When BMg2 (P-3m1) is calculated with SevenNet-0 (machine-learned potential), the energy of formation is -0.02 eV per atom.